Computed values

When Hf6CN2(0001) surface in P-31m is calculated with PBEsol, the surface energy is 2.11 J m-2.
We ran r2SCAN on the (111) surface of CeIrZn2 in Cmcm and found that its surface energy is 1.35 J m-2.